compound, space group, case, functional, result
Pt3Ag2P, #212, -, PBEsol, magnetization M 0.00 μB/atom
VReFeSi, F-43m, -, r2SCAN, crystallographic density Dx 10.91 g/cm3; formation energy with respect to competing phases 73 meV/atom; cohesive energy Ec 5.72 eV/atom
Ti3Ga2N2, #164, -, r2SCAN, bulk elastic modulus 162 GPa
LaLuSe3 (121), #11, -, r2SCAN+rVV10, E_vac − E_VBM 5.61 eV
Hf4C3, Pm-3m, face: (3 1 1), r2SCAN, surface energy γ of the (311) face with its energetically favored termination 2.10 J m⁻²
LuMn26Co27, #221, -, r2SCAN, bulk elastic modulus 183 GPa
Ag2PbMgS4, I-4, neutral Ag vacancy, r2SCAN+rVV10, change in net magnetic moment per vacancy 0.00 μ_B
Ti6PNS13, #146, -, "r2SCAN+rVV10, harmonic", "min ω_opt(Γ) (r2SCAN, < 0 if imaginary) 87 1/cm; r2SCAN frequency of the highest-lying Γ phonon before the LO-TO correction 600 1/cm; lowest phonon frequency at cell-doubling wave vectors from r2SCAN (negative values denote imaginary modes) -23 1/cm; r2SCAN most negative phonon frequency (0 if no imaginary modes) -23 1/cm; maximum phonon frequency (r2SCAN) 620 1/cm"